DFT results

formula & symmetry & system & method & remark & result \\
\hline
monoclinic HfO$_{2}$ & - & (C$_\text{O}$–Mg$_\text{Hf}$) defect complex, charge -1, spin 1/2, on the O site with 3 Hf at a mean 2.08 Å, about C1 symmetry, nucleus: Hf with 7 O at 2.03 to 2.23 Å, 3.08 Å from the atom with the most spin & DD-PBE0 on HSE06 geometries & this charge is never the stable one; the isotropic part lacks core polarization & ¹⁷⁷Hf Fermi contact hyperfine interaction 33.4 MHz; dipolar ¹⁷⁷Hf hyperfine coupling constant T (A∥ = a$_{iso}$ + 2T) 1.91 MHz \\
α-quartz SiO$_{2}$ & P3$_{2}$21, #154 & (Zr$_\text{Si}$–Li$_\text{i}$) defect complex, overall spin moment 0 μB when the defect charge is +1, 1 μB when it is 0 & DFT (r2SCAN) & such energies were too low in their lab check & optical ionization energy (vertical) for electron detrapping from charge 0 2.59 eV; vertical photoluminescence energy for hole capture at charge 0 4.02 eV \\